Computed values

r²SCAN+rVV10 gives the reaction HfI4 → HfI3* + I* at a full inhibitor layer of butanal (bound by butanal → C4H7O* + ½ H2; 3.8 per nm²) on bare (0001) face of ruthenium (1.57 nm² surface unit cell) (remark: the inhibitors move aside, over an unknown barrier) a Bader charge of the reacting Ru atom at the transition state of 0.02 e, a Bader charge of the reacting Hf atom at the transition state of 2.29 e and a Bader charge of the reacting I atom at the transition state of -0.30 e.